Crystal	Space group	Case	Method	Remark	Formation energy [eV]
PtPdTeSe3	Pc	neutral Pd interstitial, 24-atom cell, from the pure elements	optB88-vdW	doubtful: it includes the strain energy of another functional's geometry	0.9